[ωB97X-D3(BJ)] gaseous SiF2Cl2⁺, doublet, cation of: dichlorodifluorosilane: Si Hirshfeld charge = 0.67 e, charge on each fluorine atom by Hirshfeld partitioning = -0.11 e, charge on each chlorine atom by Hirshfeld partitioning = 0.27 e, Hirshfeld spin population ρ_spin(Si) = 0.01, Hirshfeld spin population on each F atom = 0.00, Hirshfeld spin population on each Cl atom = 0.49
[harmonic transition-state theory on rev-vdW-DF2] the reaction Mo(cyclo[CCHCHCHCH])(CO)2(NO)* → Mo(CO)2(NO)* + cyclo[CCHCHCHCH]* on Mo(111) (remark: this method missed its lab check on barriers; the barrier may be far too high, as the path may not begin at the reactant's lowest pose; no saddle was found on the path): base-10 logarithm of the forward reaction rate constant in s⁻¹ at 200 °C = 9.9, base-10 logarithm of the forward reaction rate constant in s⁻¹ at 300 °C = 10.9, base-10 logarithm of the forward reaction rate constant in s⁻¹ at 400 °C = 11.5, 300 °C reverse rate constant per site at unit coverages, log10(k/s⁻¹) = 3.8
[rev-vdW-DF2//r2SCAN+rVV10] amorphous HfO2 with 6.7 OH per nm², reaction C6H11O* + H2 → C6H12O + H* at a full inhibitor layer of 3-hexyne (bound by hexyne + H* → C6H11*; 2.5 per nm²), 1.19 nm² cell (remark: r2SCAN+rVV10 missed its lab check on layers' densities and losses; one patch of a glass that a learned potential made; the reference surface relaxed to a lower form): energy of the adsorbed products relative to the separated reactants = 1.08 eV, overall reaction energy, separated reactants to separated products = 2.14 eV, energy of desorption of the volatile product = 1.06 eV
[PBE0-D3(BJ)] gas-phase reaction ZnCl(OtBu) → ZnCl(OH) + Me2C=CH2 (remark: not checked against measurements): 298 K reaction enthalpy = 63.9 kJ mol⁻¹, reaction entropy at 298 K and 1 bar = 173 J/(mol K)
[r2SCAN-D4//ωB97X-D3(BJ)] gas-phase ion-pair formation e⁻ + nPrSH → nPr⁺ (rearranged) + SH⁻ + e⁻, parent molecule: 1-propanethiol (remark: not checked against measurements): thermodynamic threshold energy at 0 K = 7.94 eV
[BEEF-vdW on rescaled rev-vdW-DF2 geometries] substitutional As on one Si site 6.1 Å below the Si-terminated CoSi2(111) surface (remark: the same calculation in rev-vdW-DF2 missed its lab check on pure metals; the thin clean slab is slightly more stable with its upper planes slid): reaction energy of As-for-Si substitution by AsH3 gas, with 3/2 H2(g) and solid Si as by-products = 0.11 eV
[r2SCAN meta-GGA] wurtzite AlN with B on 4.17% of the cation sites and Gd on 4.17% of the cation sites, stress-free, one quasi-random Al44B2Gd2N48 cell, single domain (remark: not checked against measurements): piezoelectric tensor component e33 = 1.46 C/m2, piezoelectric tensor component e31 = -0.54 C/m2, piezoelectric tensor component e15 = -0.30 C/m2, e31,f = -0.98 C/m2
[RPBE//r2SCAN+rVV10] a-SiO2 surface, OH coverage 4.1 nm⁻², etch step (*O)2SiF(OH) + HF(g) + NH3(g) → (*O)SiF2(OH) + *OH + NH3(g) (HF breaking the Si-O back bond, with NH3 as the proton's relay), site with one Si atom initially bonded to one F (1.59 Å) and three O (1.59, 1.61, 1.63 Å), 1.45 nm² surface cell (remark: not checked against measurements; a better way to the gas may need less; one patch of a glass that a learned potential made; one site of one small amorphous model; the reference surface relaxed to a lower form; the surface is metastable, as it has a lower form): E_des(product) = 0.36 eV